Simulation summary

Heusler Ni₂LiGe, point defect Pt_Ni, 1-in-16 replacement | DFT (PBEsol) | density of states within about 0.4 eV of the Fermi energy: 0.577 states/eV per atom
InCuAg₄ (space group No. 123) | DFT (PBEsol) | density of states within about 0.4 eV of the Fermi energy: 0.295 states/eV per atom
PtCu5Zn6 (space group Immm), neutral Cu vacancy (site 3 of 3), 36-atom cell | HSE06 hybrid DFT | density of states within about 0.4 eV of the Fermi energy: 0.229 states/eV per atom
NiCo₇ (space group No. 225), point defect Ir_Co (next to 12 Co), 3.57% Ir substitution | r2SCAN meta-GGA | density of states within about 0.4 eV of the Fermi energy: 0.858 states/eV per atom | electron spin polarization in an energy window around E_F: -69.28 % | total magnetic moment per cell: 54.06 μ_B | maximum local spin moment: 1.983 μ_B
Sc4Ir2In (space group R-3m), neutral Sc vacancy (10-fold site), 49-atom cell | SG4 | density of states within about 0.4 eV of the Fermi energy: 0.677 states/eV per atom
L10 RhV | r2SCAN+rVV10+SOC | density of states within about 0.4 eV of the Fermi energy: 1.031 states/eV per atom
V2Mo2Al3 (space group R-3m), neutral Mo-on-Al antisite (14-fold site), 28-atom cell | vdW-DF-C09 | density of states within about 0.4 eV of the Fermi energy: 0.681 states/eV per atom
Ca2AgAl7 (space group P-4m2) | r2SCAN meta-GGA | density of states within about 0.4 eV of the Fermi energy: 0.234 states/eV per atom
ZnRu₂YLa (space group No. 44), point defect Ru_La×, 30-atom simulation cell | DFT (PBEsol) | density of states within about 0.4 eV of the Fermi energy: 0.789 states/eV per atom
ZnFe₂MnN (space group No. 123), point defect Cd_Fe, 1-in-12 replacement | DFT (PBEsol) | density of states within about 0.4 eV of the Fermi energy: 0.838 states/eV per atom | electron spin polarization in an energy window around E_F: -21.14 % | total magnetic moment per cell: 22.39 μ_B | maximum local spin moment: 1.706 μ_B
GaV₂Ti₂S₈ (space group No. 44) | r2SCAN meta-GGA | density of states within about 0.4 eV of the Fermi energy: 0.201 states/eV per atom | electron spin polarization in an energy window around E_F: 61.93 % | maximum local spin moment: 1.860 μ_B
CuPdLaCa (space group No. 216), point defect V_Ca×, 32-atom simulation cell | r2SCAN meta-GGA | density of states within about 0.4 eV of the Fermi energy: 0.636 states/eV per atom